Simulation summary

| formula | system | theory | remark | result |
|---|---|---|---|---|
| amorphous InGaZnO₄ | Zn atom (bonded to 4 O; to 5 O without the defect; 2.59 Å from the defect) at an O vacancy holding one H (charge +1; as H on metal; the missing O was bonded to 1 In and 3 Zn; nearest metals Zn at 1.8 Å, Zn at 2.0 Å, In at 2.2 Å, Zn at 2.6 Å and Ga at 3.3 Å) | LAK on r2SCAN geometries | such values missed their lab check; a learned potential made the glass; the sign means little, as η is near 1 | ⁶⁷Zn quadrupolar coupling constant C_Q -23.8 MHz |
| amorphous phase of In-Ga-Zn-O with 1:1:2 cation stoichiometry | Zn atom (bonded to 4 O; 4.00 Å from the defect) at an O vacancy (charge 0; the missing O was bonded to 1 Ga and 3 Zn; nearest metals Ga at 1.4 Å, Zn at 1.7 Å, Zn at 2.0 Å, Zn at 2.2 Å and In at 2.9 Å) | LAK on r2SCAN geometries | such values missed their lab check; a learned potential made the glass | ⁶⁷Zn quadrupolar coupling constant C_Q 22.3 MHz |
| amorphous phase of In-Ga-Zn-O with 5:1:6 cation stoichiometry | Zn atom (bonded to 4 O at 1.93 to 1.99 Å), defect-free, quenched sample 3 | DFT-r2SCAN | such values missed their lab check; a learned potential made the glass | ⁶⁷Zn quadrupolar coupling constant C_Q 21.9 MHz; asymmetry parameter η of the electric field gradient tensor 0.62 |
| amorphous In-Ga-Zn oxide (In:Ga:Zn = 1:3:6) | Zn atom (bonded to 4 O; 3.15 Å from the defect) at an O vacancy (charge +2; the missing O was bonded to 1 In and 2 Zn; nearest metals In at 2.3 Å, Zn at 2.6 Å, Zn at 2.9 Å, Zn at 2.9 Å and Zn at 3.1 Å) | HSE06 on r2SCAN geometries | such values missed their lab check; a learned potential made the glass | ⁶⁷Zn quadrupolar coupling constant C_Q 19.5 MHz |
| amorphous phase of In-Ga-Zn-O with 1:1:4 cation stoichiometry | Zn atom (bonded to 5 O; 2.68 Å from the defect) at interstitial H (charge +1; as a hydroxyl; nearest metals Zn at 2.4 Å, Ga at 2.5 Å, Zn at 2.7 Å, Zn at 2.7 Å and Zn at 2.7 Å) | LAK on r2SCAN geometries | such values missed their lab check; a learned potential made the glass; includes a lasting rearrangement of the glass | ⁶⁷Zn quadrupolar coupling constant C_Q -19.0 MHz |
| amorphous gallium zinc oxide with an atomic Ga:Zn ratio of 1:5 | Zn atom (with a share of the trapped electrons; neighbours O at 1.95, 1.98 and 2.08 Å; nearest metal Ga at 2.40 Å; 4.55 Å from the defect) at interstitial H (charge -1; as a hydroxyl; nearest metals Zn at 2.2 Å, Ga at 2.3 Å, Zn at 2.5 Å, Zn at 2.6 Å and Zn at 2.7 Å) | LAK on r2SCAN geometries | such values missed their lab check; a learned potential made the glass; metals trap two of the electrons, and in HSE06 such forms are almost never as stable as charge +1; includes a lasting rearrangement of the glass; the sign means little, as η is near 1 | ⁶⁷Zn quadrupolar coupling constant C_Q 18.5 MHz; asymmetry parameter η of the electric field gradient tensor 0.95 |
| amorphous indium zinc oxide with an atomic In:Zn ratio of 1:3 | Zn atom (bonded to 4 O; 2.44 Å from the defect) at interstitial H (charge -1; as a hydroxyl; nearest metals Zn at 2.2 Å, Zn at 2.4 Å, Zn at 2.4 Å, Zn at 2.4 Å and Zn at 2.4 Å) | HSE06 on r2SCAN geometries | such values missed their lab check; a learned potential made the glass; it may ionize in a larger cell; metals trap two of the electrons, and in HSE06 such forms are almost never as stable as charge +1; the sign means little, as η is near 1 | ⁶⁷Zn quadrupolar coupling constant C_Q -23.8 MHz |
| amorphous phase of In-Ga-Zn-O with 1:3:2 cation stoichiometry | Zn atom (bonded to 4 O; 3.76 Å from the defect) at an O vacancy holding two H (charge +2; as one H on metal and a hydroxyl; the missing O was bonded to 2 Ga and 1 Zn; nearest metals Ga at 1.7 Å, Zn at 1.9 Å, Ga at 2.5 Å, Ga at 3.1 Å and In at 3.5 Å) | HSE06 on r2SCAN geometries | such values missed their lab check; a learned potential made the glass | ⁶⁷Zn quadrupolar coupling constant C_Q 23.9 MHz |
| amorphous phase of In-Ga-Zn-O with 2:1:2 cation stoichiometry | Zn atom (bonded to 4 O; 3.90 Å from the defect) at an O vacancy holding one H (charge -1; as H on metal; the missing O was bonded to 2 In and 2 Zn; nearest metals In at 2.2 Å, In at 2.2 Å, Zn at 2.5 Å, Zn at 2.9 Å and Zn at 3.0 Å) | LAK on r2SCAN geometries | such values missed their lab check; a learned potential made the glass; it may ionize in a larger cell; metals trap two of the electrons, and in HSE06 such forms are almost never as stable as charge +1; includes a lasting rearrangement of the glass | ⁶⁷Zn quadrupolar coupling constant C_Q 24.6 MHz |
| amorphous Ga-Zn oxide (Ga:Zn = 1:2) | Zn atom (bonded to 4 O; to 5 O without the defect; 2.23 Å from the defect) at an O vacancy (charge 0; the missing O was bonded to 1 Ga and 2 Zn; nearest metals Zn at 1.4 Å, Ga at 1.5 Å, Zn at 2.2 Å, Ga at 3.2 Å and Ga at 3.5 Å) | HSE06 on r2SCAN geometries | such values missed their lab check; a learned potential made the glass | ⁶⁷Zn quadrupolar coupling constant C_Q 47.4 MHz |
| amorphous phase of In-Ga-Zn-O with 3:1:2 cation stoichiometry | Zn atom (bonded to 4 O; 3.55 Å from the defect) at interstitial H (charge -1; as H on metal; nearest metals Ga at 1.6 Å, Zn at 2.1 Å, In at 3.1 Å, Zn at 3.2 Å and In at 3.3 Å) | HSE06 on r2SCAN geometries | such values missed their lab check; a learned potential made the glass; usually not the lowest form at this charge; includes a lasting rearrangement of the glass | ⁶⁷Zn quadrupolar coupling constant C_Q 35.3 MHz |